Computed values

Compound	Case	Method	Remark	Theoretical average energy of the spin-majority V d gap state, referenced to the valence-band maximum [eV]	Theoretical onset of the majority-spin V d-derived gap states above the VBM [eV]	Theoretical top of the majority-spin-channel V d defect band in the gap, referenced to the VBM [eV]	Filling of the majority-spin V d level in the gap [%]	Localisation on the V atom of the majority-spin in-gap V d band [%]
F-43m 3C-SiC with V impurities filling 6.25% of the Si sites (N_V = 3.0×10²¹ cm⁻³)	periodic array of neutral dopants, at the undoped r2SCAN lattice, site symmetry -42m, no spin-orbit coupling	HSE06 on r2SCAN geometries	not checked against measurements; another form is close in energy, and other methods may prefer it	0.59	0.54	0.68	100	71